Ti3MoN2 [Imm2, #44], (010) slab, film 4.1 angstroms in thickness | optB88-vdW | density of electronic states g(E) within roughly 0.2 eV on either side of the Fermi level 0.998 states/eV per atom
delafossite PdCoO2, (11-20) slab, film 7.2 angstroms in thickness | DFT (PBE) | density of electronic states g(E) within roughly 0.2 eV on either side of the Fermi level 0.571 states/eV per atom
zirconium disilicide [Cmcm, #63] | DFT (PBEsol) | density of electronic states g(E) within roughly 0.2 eV on either side of the Fermi level 0.218 states/eV per atom
CsCl-type YIr, (110) slab, film 9.6 angstroms in thickness | DFT (LDA) (remark: doubtful) | density of electronic states g(E) within roughly 0.2 eV on either side of the Fermi level 0.529 states/eV per atom